[DFT-r2SCAN] Si-terminated fluorite CoSi2(111) / 7 atomic planes of N-terminated rock-salt TaN(111) / Si-terminated fluorite CoSi2(111) junction, stack listed bottom to top, 9:13:9 surface unit cells, maximum strain 0.4%, twist between close-packed rows of successive crystals 14° then 14°, leads aligned (remark: an idealized interface; a layer is distorted or partly rebuilt): interlayer spacing (between the TaN and the upper CoSi2) = 2.66 Å, shortest N-Si distance (between the TaN and the upper CoSi2) = 2.04 Å, shortest N-Co distance (between the TaN and the upper CoSi2) = 3.37 Å, shortest Ta-Si distance (between the TaN and the upper CoSi2) = 2.51 Å
[DFT-r2SCAN] D022 Al3Ti(112) / 7 atomic planes of N-terminated rock-salt TiN(111) / D022 Al3Ti(112) junction, stack listed bottom to top, 3:10:3 surface unit cells, maximum strain 2.9%, twist between close-packed rows of successive crystals 28° then 28°, leads aligned (remark: an idealized interface; a lower structure may exist): interlayer spacing (between the lower Al3Ti and the TiN) = 1.03 Å, shortest Al-N distance (between the lower Al3Ti and the TiN) = 1.93 Å, shortest Al-Ti distance (between the lower Al3Ti and the TiN) = 2.84 Å, shortest Ti-N distance (between the lower Al3Ti and the TiN) = 1.98 Å, shortest Ti-Ti distance (between the lower Al3Ti and the TiN) = 2.88 Å